First-principles data

crystal; case; theory; remark; result
added Rb atom in a-InGaZnO4; defect charge +1, ensemble average over cells; r²SCAN; a learned potential made the glass; "Bader charge of Rb at the transition state of migration 0.78 e; M_tot (migration transition state) 0 μB; distance from Rb to its nearest atom at the transition state of migration 2.47 Å; network deformation energy of the glass in the activated state of the diffusion hop 3.29 eV"
α-cristobalite SiO2(101) with 4.9 single silanols per nm²; "etch step (*NH)2(*O)SiF + HF(g) + H2O(g) → (*NH)(*O)SiF2···*NH2 + H2O(g) (HF adding across the Si-N back bond, with H2O as the proton's relay; NH in place of two of the site's O neighbours), 1.63 nm² cell"; HSE06-D3(BJ)//r²SCAN+rVV10; "not checked against measurements; a better way to the gas may need less"; desorption energy of the volatile product 0.54 eV